{"compound": "monoclinic O8 Sr2 Zr3", "space_group": "C2/m, monoclinic", "system": "Sr vacancy", "method": "r2SCAN with HSE06 band edges", "emission width at 300 K (electron capture at charge -1) [eV]": 0.76}
{"compound": "tetragonal Ir2 Si2 Sm1", "space_group": "I4/mmm, tetragonal", "system": "dilute-limit Ba incorporation", "method": "r2SCAN", "remark": "it replaces Sm; with a chemical potential of -2.93 eV for the replaced atom", "heat of solution from its element [eV]": -0.54}
{"compound": "Cu2CdGeSe3S", "space_group": "Cm", "system": "In on Cd's site", "method": "HSE06", "transition level above valence band (+1/0) [eV]": 1.01, "transition level below conduction band (+1/0) [eV]": 0.01}
{"compound": "(011) orthorhombic Ba3 Ca1 Si2 surface", "space_group": "Ibam, orthorhombic", "system": "Si termination above Ba", "method": "r2SCAN", "tensile surface stress averaged over directions [N/m]": 0.2}
{"compound": "Ga0.933Ru0.067Sb", "space_group": "F-43m, cubic", "system": "random substitutional alloy", "method": "r2SCAN+rVV10", "volume [Å³ per atom]": 28}
{"compound": "hexagonal La2O3", "space_group": "P-3m1", "system": "Mg on La's site", "method": "DD-RSH-CAM", "remark": "further charges may be stable", "transition level above valence band (+2/+1) [eV]": 1.59, "transition level below conduction band (+2/+1) [eV]": 4.71, "transition level above valence band (+1/-1) [eV]": 2.14, "transition level below conduction band (+1/-1) [eV]": 4.16}
{"compound": "tetragonal Ag1 Cs1 O1", "space_group": "I4/mmm, tetragonal", "system": "Ag interstitial", "method": "r2SCAN+rVV10 with HSE06 band edges", "emission width at 300 K (hole capture at charge -1) [eV]": 0.31}
{"compound": "(10-1) double perovskite Sr2SmSbO6 surface", "system": "O termination above O and O", "method": "r2SCAN", "surface energy [J/m²]": 1.3}
{"compound": "m-hafnium dioxide", "system": "Mg atom occupying a Hf lattice site complexed with a S atom occupying an O lattice site", "method": "r2SCAN", "remark": "Mg_Hf–S_O(+4) may not be converged", "binding energy (positive if they attract) (Mg_Hf(0) + S_O(+4) → Mg_Hf–S_O(+4)) [eV]": 4.20}
{"compound": "(110) cubic Al20 Ca1 Cr2 surface", "space_group": "Fd-3m, cubic", "system": "half a layer of CrAl termination above 2 Al", "method": "r2SCAN", "work function [eV]": 4.3}
{"compound": "2H-zinc(II) sulfide", "system": "H interstitial, in the growth that favours it most", "method": "r2SCAN with HSE06 band edges", "formation energy with Fermi level at valence band top (charge +1) [eV]": 0.40, "formation energy with Fermi level at valence band top (charge 0) [eV]": 2.99, "formation energy with Fermi level at valence band top (charge -1) [eV]": 4.70}
{"compound": "Sb2Se3", "space_group": "C2/m", "system": "(20-1) surface, ending in Se over Sb", "method": "r2SCAN+rVV10", "tensile surface stress averaged over directions [N/m]": 0.0}
{"compound": "stannite Ag2CdSnS4", "system": "Dy atom occupying a Cd lattice site, in the growth that favours it most", "method": "r2SCAN+rVV10 with HSE06 band edges", "formation energy with Fermi level at valence band top (charge +1) [eV]": 0.40, "formation energy with Fermi level at valence band top (charge 0) [eV]": 1.69, "formation energy with Fermi level at valence band top (charge -1) [eV]": 3.53}
{"compound": "(100) monoclinic Cu2 Se2 Si1 Te2 Zn1 surface", "space_group": "C2, monoclinic", "system": "half a layer of Cu termination above Te, from the bulk band edges", "method": "HSE06", "ionization potential [eV]": 5.0}
{"compound": "(010) monoclinic As1 Ba1 O6 V1 surface", "space_group": "P2_1/c, monoclinic", "system": "O termination above Ba, from the bulk band edges", "method": "r2SCAN", "ionization potential [eV]": 6.9}
{"compound": "chalcopyrite BeSiAs2", "space_group": "I-42d", "system": "Si vacancy, in the growth that favours it most", "method": "r2SCAN with HSE06 band edges", "remark": "further charges may be stable", "formation energy with Fermi level in mid gap [eV]": 2.43}